{"formula": "CuCo4Sc", "sg": "F-43m, cubic", "xc": "r²SCAN", "lightness in the CIE L*a*b* color space": 82, "CIELAB a*": 2, "b* (CIELAB color)": 6, "chroma C*": 6}
{"formula": "Fe3InGe2", "sg": "P6/mmm", "xc": "r²SCAN", "lightness in the CIE L*a*b* color space": 79, "CIELAB a*": -2, "b* (CIELAB color)": 6, "chroma C*": 6}